At the MS0 level, Hf4SnC2As in P-6m2 (remark: doubtful: the average over energy may be far from the value at the Fermi level itself, and can even change the other way) shows an average DOS within approximately ±0.4 eV of the Fermi level of 0.317 states/eV per atom.

According to hybrid DFT (HSE06), Pd3Ti in I4/mmm has an average DOS within approximately ±0.4 eV of the Fermi level of 0.347 states/eV per atom.

According to DFT-PBEsol, Au9MnHf2 in P4/mmm has an average DOS within approximately ±0.4 eV of the Fermi level of 0.842 states/eV per atom, a spin polarisation of the electronic states near the Fermi level of -16.71 % and a largest on-site spin moment of 4.233 μ_B.

According to DFT (r2SCAN), TaCo2Al5 in P2/m has an average DOS within approximately ±0.4 eV of the Fermi level of 0.534 states/eV per atom.

At the vdW-DF3-opt2 level, Al2Cu3Ag2 in P3m1 shows an average DOS within approximately ±0.4 eV of the Fermi level of 0.244 states/eV per atom.

At the hybrid DFT (HSE06) level, Cd substituting for In (next to 1 Ag, 6 In and 4 Ni) in Ni5AgIn9 in P31m (5.56% Cd) shows an average DOS within approximately ±0.4 eV of the Fermi level of 0.252 states/eV per atom.

At the vdW-DF2 level, a neutral Ga-on-Ni antisite in TiNi2Ga in P4/mmm (32-atom cell) shows an average DOS within approximately ±0.4 eV of the Fermi level of 0.754 states/eV per atom.

At the DFT-PBEsol level, Hf5InN4 in C2/m shows an average DOS within approximately ±0.4 eV of the Fermi level of 0.526 states/eV per atom.

At the r²SCAN+SOC level, the B_i⁰ defect in Mo2WC3 in P-62m (36-atom cell) shows an average DOS within approximately ±0.4 eV of the Fermi level of 0.152 states/eV per atom.

According to HSE12s, the La_Nb defect in D022 niobium trialuminide in I4/mmm (1 in 9) has an average DOS within approximately ±0.4 eV of the Fermi level of 0.179 states/eV per atom.

According to r²SCAN+SOC, GaIn3La3 in P-1 has an average DOS within approximately ±0.4 eV of the Fermi level of 0.771 states/eV per atom.

According to DFT-PBEsol, the Zr_V defect (site 1 of 2) in ordered Ta1.5Nb0.5VC3 in P4mm (1 in 8) has an average DOS within approximately ±0.4 eV of the Fermi level of 0.396 states/eV per atom.

At the HISS level, the V_Zn⁰ defect (next to 1 Al and 1 Zn) in AlZn3Sr3 in P-1 (28-atom cell) shows an average DOS within approximately ±0.4 eV of the Fermi level of 0.571 states/eV per atom.

According to DFT-PBEsol, SnHgEuS4 in Ama2 has an average DOS within approximately ±0.4 eV of the Fermi level of 1.321 states/eV per atom, a spin polarisation of the electronic states near the Fermi level of 88.18 % and a largest on-site spin moment of 6.748 μ_B.

According to SOGGA11, the Hf_Sc defect in Cu3Au-type Ir3Sc (1 in 8) has an average DOS within approximately ±0.4 eV of the Fermi level of 0.897 states/eV per atom.

At the hybrid DFT (HSE06) level, the Co_Ti defect in B11 AuTi in P4/nmm (1 in 16) (remark: doubtful: the cells may be in different spin or electronic states, so their differences needn't come from the stated change) shows an average DOS within approximately ±0.4 eV of the Fermi level of 0.417 states/eV per atom.

At the hybrid DFT (HSE06) level, the Cd_Sn defect in SnGa2Y5 in Fmmm (1 in 4) shows an average DOS within approximately ±0.4 eV of the Fermi level of 0.710 states/eV per atom.

According to r²SCAN+rVV10, Sn2FeZr4Hf2 in Amm2 has an average DOS within approximately ±0.4 eV of the Fermi level of 0.888 states/eV per atom and an E_mix (ref. Zr6FeSn2 and Hf6FeSn2, both P-62m) of 24.64 meV atom⁻¹.

According to SOGGA, Al3Ni2W3 in P-62m has an average DOS within approximately ±0.4 eV of the Fermi level of 0.840 states/eV per atom.

According to BEEF-vdW, Ag11CdY6Sr12 in Amm2 has an average DOS within approximately ±0.4 eV of the Fermi level of 0.959 states/eV per atom.

According to rVV10, the N_Se defect in Ta2Se in P4/nmm (1 in 8) has an average DOS within approximately ±0.4 eV of the Fermi level of 0.525 states/eV per atom.

At the DFT (r2SCAN) level, the Si_Ga defect in GaCu4Y5 in P4/mmm (1 in 4) shows an average DOS within approximately ±0.4 eV of the Fermi level of 0.638 states/eV per atom.

At the DFT (r2SCAN) level, the Ar_i⁰ defect in scandium monoantimonide (ScSb) in P63/mmc (32-atom cell) shows an average DOS within approximately ±0.4 eV of the Fermi level of 0.199 states/eV per atom.

At the GFN1-xTB (tight binding) level, the B_C defect (site 1 of 2) in Si7C in Cm (16.7% B) shows an average DOS within approximately ±0.4 eV of the Fermi level of 0.148 states/eV per atom.

At the HISS level, the Ga_Sn defect in SnAuNiSb in P3m1 (1 in 9) shows an average DOS within approximately ±0.4 eV of the Fermi level of 0.272 states/eV per atom.

According to DFT (r2SCAN), Ru substituting for Fe (site 1 of 2) in Sr2LaFe3O9 in P-3m1 (1 in 9) has an average DOS within approximately ±0.4 eV of the Fermi level of 0.209 states/eV per atom, a spin polarisation of the electronic states near the Fermi level of -14.90 %, a net spin magnetic moment per cell of 35.55 μ_B and a largest on-site spin moment of 3.472 μ_B.

According to DFT-PBEsol, the Br_B defect in AlB2-type tantalum diboride (1 in 16) has an average DOS within approximately ±0.4 eV of the Fermi level of 0.296 states/eV per atom.

According to DFT (r2SCAN), a neutral Ti vacancy in Ti2NbMn3 in P4/mmm (24-atom cell) (remark: doubtful) has an average DOS within approximately ±0.4 eV of the Fermi level of 0.773 states/eV per atom, a spin polarisation of the electronic states near the Fermi level of -46.39 %, a net spin magnetic moment per cell of 11.93 μ_B and a largest on-site spin moment of 3.142 μ_B.

According to DFT-PBEsol, Pb substituting for Sn in L12 Ni3Sn in Pm-3m (1 in 8) has an average DOS within approximately ±0.4 eV of the Fermi level of 0.858 states/eV per atom.

At the DFT-PBEsol level, the Sr_Mo defect in WC-type molybdenum monocarbide (1 in 18) shows an average DOS within approximately ±0.4 eV of the Fermi level of 0.390 states/eV per atom.

At the DFT-PBEsol level, the V_Se⁰ defect in a sheet of Nb2CSSe (35-atom cell) shows an average DOS within approximately ±0.4 eV of the Fermi level of 0.302 states/eV per atom.

At the SG4 level, the Na_Ca defect in IrMg3Ca2 in P63/mmc (1 in 12) shows an average DOS within approximately ±0.4 eV of the Fermi level of 0.567 states/eV per atom.